Q: What does PBEsol on r²SCAN+rVV10 geometries give for an isolated slab with 6 metal-atom layers built from bulk P42/nmc Hf0.5Zr0.5O2 in the (110) orientation (indexed using lattice parameters 3.6, 3.6 and 5.2 Å, alternating planes of hafnium and zirconium, uptake of 1 H2O per 26 Å² cell on each face) (remark: the same calculation in r2SCAN+rVV10 missed its lab check; it may have no barrier to the lower form; only metastable)?
A: The surface energy (mean of both faces, relative to the crystal and free H2O at 0 K) is 0.70 J/m² and the adsorption energy per H2O relative to the bare film (negative if favorable) is -1.896 eV.

Q: What does r²SCAN on r²SCAN+rVV10 geometries give for a Si atom (bonded to 4 Cl, and to O of the surface) of intact adsorbed SiCl4 on bare monoclinic HfO2(-111) (coverage 0.76 per nm²) (remark: at best metastable, as a reacted form is lower)?
A: The Bader atomic charge q(Si) in the electronic ground state is 2.93 e, the final-state Bader charge of Si, including the core-hole charge is 2.33 e and the adsorbate Bader electron gain in the core-hole state (overstates charge transfer) is 0.30.

Q: What does ωB97M-V//ωB97X-D3(BJ) give for gaseous Fe(C4H6)(CO)2 (name: (butadiene)dicarbonyliron) (remark: a ground state's spin is unsure)?
A: The iron 3d content of the orbital vacated by vertical electron removal is 84 %, the carbon 2p content of the orbital vacated by vertical electron removal is 9 %, the oxygen 2p content of the orbital vacated by vertical electron removal is 5 % and the rms radius of the hole orbital for vertical ionization is 1.2 Å.

Q: What does r²SCAN+rVV10 give for Pt(MeCp)Me3 adsorbed on hydroxylated α-Al2O3(0001), with 15.3 bridging OH per nm² (coverage 0.73 per nm², intact) (remark: not checked against measurements)?
A: The E_slab+ads − E_slab − E_ads,free is -0.77 eV.

Task: estimate the ωB97M-V//ωB97X-D3(BJ) result for the gas-phase dissociative ionization e⁻ + MoO2(acac) → MoO(acac) + O⁺ + 2 e⁻ (acac: acetylacetonato) (remark: not checked against measurements; a ground state's spin is unsure).
Answer: thermodynamic threshold (T = 0 K) 20.16 eV

Task: estimate the PBEsol on rescaled r²SCAN geometries result for a freestanding [110]-oriented nanowire, 0.95 nm in diameter, of TaAs (I4_1md) (periodic Ta10As10 cell of 20 atoms, current parallel to the wire, at 300 K) (remark: not checked against measurements; partly reconstructed from the ideal cut; gapped, so only thermal carriers conduct and the value is very unsure).
Answer: ballistic conductance G_b 1.12 G₀, area-specific ballistic conductance G_bal/A 0.123 ×10¹⁵ S/m², area-normalized ballistic conductance relative to bulk 2.81 and conductivity normalised by its bulk value at the same constant τ 0.912

Q: What does r²SCAN+rVV10 give for a free-standing (-111) slab of monoclinic (P21/c) Hf0.5Zr0.5O2 with 6 cation layers (Hf and Zr in alternate planes, bare, doped with 1 Ti for Hf per 44 Å² cell, dopants in the outermost cation layer) (remark: not checked against measurements)?
A: The effective coordination number averaged over Ti sites is 3.1, the average bond length around titanium is 1.835 Å, the mean Ti Bader charge is 2.26 e and the mean Δ(bond vector) far from dopants is 0.00 Å.

Task: estimate the CCSD(T)//PBE0-D3(BJ) result for the gas-phase reaction Si(NMe2)4 → SiH(NMe2)3 + MeN=CH2 (remark: not checked against measurements).
Answer: enthalpy of activation, ΔH‡, at T = 298 K for one step 334.8 kJ mol⁻¹

Task: estimate the r²SCAN-D4//ωB97X-D3(BJ) result for gaseous H2Se (name: hydrogen selenide) (remark: not checked against measurements).
Answer: adiabatic ionization energy 9.74 eV

Q: What does r²SCAN-D4/SMD//B3LYP-D4 give for the aqueous cleavage of the Hf-O bond of Hf(OH)3-OAl(OH)2(H2O) (a cluster model of doped or mixed HfO2) by HF (3 further explicit waters, etchant at 1 mol/L, a path on which the metal first binds the new group) (remark: this method missed its lab check; the metal has fewer neighbors than in many solids, so may react far more easily than its film; the metal may hold too few waters; ωB97M-V's barriers on metals are below measured ones; forms with a further bridge, which can be much lower, were left out)?
A: The overall free-energy barrier ΔG‡ (25 °C, largest climb from the reactants or any earlier minimum) is 46.7 kJ mol⁻¹ and the log10 of the reaction rate per bond in 1/s from the Eyring equation at 25 °C with 1 M etchant is 4.6.

Task: estimate the r2SCAN meta-GGA result for interstitial Mo in Al8Mo3 (C2/m) (cell with β = 101°) (remark: this method missed its lab check on diffusion in compounds; its lowest form is Mo on Al's site plus Al interstitial; a lower path may exist).
Answer: energy barrier for migration in the a direction, E_m 0.96 eV, sum of defect formation energy and migration barrier along a, stoichiometric crystal at 300 °C 6.62 eV, E_sp − E_unrec (∥ a), saddle point minus unreconstructed defect 0.67 eV, migration barrier along b 0.83 eV, b-axis diffusion activation energy, E_f + E_m, stoichiometric crystal at 300 °C 6.50 eV and transition-state energy for migration along the b axis, referenced to the unreconstructed defect 0.54 eV

Q: What does HSE06 (relaxed in HSE06) give for Cl on O's site in amorphous In-Ga oxide (In:Ga = 1:2) (at an O site originally bonded to Ga at 1.82 Å, In at 2.10 Å, In at 2.21 Å) (remark: a learned potential made the glass; not checked against measurements; one site in one model)?
A: The reaction energy for filling the oxygen vacancy with ½Cl2 (charge state 0 → +1, Fermi level at the CBM, negative if favorable) is -1.92 eV and the reaction energy for filling the oxygen vacancy with ½Cl2 (charge state +2 → +1, Fermi level at the CBM, negative if favorable) is -2.64 eV.

Task: estimate the r²SCAN on r²SCAN+rVV10 geometries result for a surface Mo atom (bonded to 10 Mo, and to C of the adsorbate; level with the adsorbate-free surface's top heavy atom; one of 2 alike) beside the adsorbed product of the step InMe3 → InMe2* + Me* on clean Mo(110) surface (coverage 0.89 × 10¹⁴ cm⁻²) (remark: the product may have lower forms).
Answer: Bader atomic charge q(Mo) in the electronic ground state 0.18 e, final-state Bader charge of Mo, including the core-hole charge -0.27 e and initial-state ΔBE(Mo 3d5/2) range across like atoms (max − min) 0.08 eV

Task: estimate the r²SCAN+rVV10//rev-vdW-DF2 result for the reaction Ti(NH)I3* → Ti(HI)NI2* on N/Ti-terminated TiN(100) (remark: this method puts whole depositions too far uphill; a bond is so stretched that an adsorbate may be little more than its pieces).
Answer: ΔE_rxn (species adsorbed separately) 2.43 eV

Q: What does DFT (PBEsol) give for Al_4 cluster adsorbed on Ir(111) (unreacted with the surface) (remark: the same calculation in r2SCAN+rVV10 missed its lab check)?
A: The energy of the heaped or upright form less the flat-lying form is 1.67 eV.

Task: estimate the r²SCAN on HSE06 geometries result for the H_i–H_i center in β-Si3N4 (P6_3/m) (charge -1, spin 1/2, about Cs symmetry, nucleus: Si with 4 N at 1.71 to 1.73 Å, 3.13 Å from the atom with the most spin, mean of 2 alike) (remark: this charge is never the stable one; the isotropic part lacks core polarization).
Answer: A_iso(²⁹Si) -93.7 MHz and b(²⁹Si) (A∥ = a + 2b) -3.87 MHz

Q: What does r²SCAN+rVV10 give for Al0.83Sc0.17N (wurtzite), Y content 2.08% of cation sites (relaxed lattice parameters and positions (zero stress), one Al39Sc8YN48 SQS, no configurational averaging)?
A: The mass density is 3.393 g/cm3, the effective polar phonon frequency perpendicular to c is 634 1/cm and the c-axis effective polar phonon wavenumber is 548 1/cm.

Q: What does rev-vdW-DF2 give for SiN(CH3)2 on the Si-terminated (10-12) surface of TaSi2?
A: The q_Bader(ads) is -0.10 e, the ΔΦ (after minus before adsorption) at one adsorbate per 1.53 nm² is -0.49 eV and the maximum harmonic vibrational wavenumber of the adsorbate is 3013 1/cm.

Task: estimate the PBEsol on rescaled r²SCAN geometries result for a freestanding [2-1-10]-oriented nanowire, 2.12 nm in diameter, of Os (P6_3/mmc) (periodic cell of 69 atoms, current parallel to the wire, at 300 K) (remark: not checked against measurements; the k-mesh may miscount a channel).
Answer: ballistic conductance at E − E_F = -0.2 eV 54.1 G₀, ballistic conductance at E − E_F = -0.1 eV 55.2 G₀, ballistic conductance at E − E_F = +0.1 eV 55.4 G₀ and ballistic conductance at E − E_F = +0.2 eV 56.0 G₀

Q: What does scalar-relativistic r²SCAN give for a system of two uncharged As atoms in free space (different orbitals for different spins, lowest state found)?
A: The number of spin-up minus spin-down electrons with the atoms 0.25 Å apart is 0.00, the number of spin-up minus spin-down electrons with the atoms 0.3 Å apart is 2, the number of spin-up minus spin-down electrons with the atoms 0.35 Å apart is 2, the number of spin-up minus spin-down electrons with the atoms 0.4 Å apart is 2, the number of spin-up minus spin-down electrons with the atoms 0.45 Å apart is 2 and the number of spin-up minus spin-down electrons with the atoms 0.5 Å apart is 2.

Q: What does LAK on r²SCAN geometries give for an O atom (bonded to 1 In, 1 Ga and 1 Zn; 3.88 Å from the defect) at an O vacancy (charge 0; the missing O was bonded to 1 Ga and 3 Zn; nearest metals Ga at 1.5 Å, Zn at 1.5 Å, Zn at 2.6 Å, Zn at 2.7 Å and Ga at 3.6 Å) in amorphous InGaZnO4 (remark: such values missed their lab check; a learned potential made the glass)?
A: The NQCC C_Q for ¹⁷O is 4.90 MHz.

Task: estimate the DFT (PBEsol) result for the band of the rock of CH3 bonded to Si (mixed with the antisymmetric Si-C stretch of CH3 bonded to Si; the 2nd highest in wavenumber of 3 such; 2 modes per cell) at the reacting site after the step Si-H* + SiMe3(NMe2) → Si-SiMe3* + HNMe2 on Si(110):H with one H on every atop site (1.3 nm² per periodic cell) (remark: not checked against measurements; the product may have lower forms).
Answer: absolute IR intensity A per cell (E-field perpendicular to the surface) 0.6 km/mol

Q: What does ωB97M-V//r²SCAN+rVV10 give for 1,3-dimethylimidazol-2-ylidene adsorbed on bare α-MoO3(010) (coverage 0.77 per nm², intact)?
A: The E_slab+ads − E_slab − E_ads,free is -2.47 eV.

Task: estimate the CCSD(T)//ωB97X-D3(BJ) result for the gas-phase ion-pair formation e⁻ + Se(iPr)2 → Se(iPr)⁻ + iPr⁺ + e⁻ (remark: not checked against measurements).
Answer: thermodynamic threshold (T = 0 K) 8.12 eV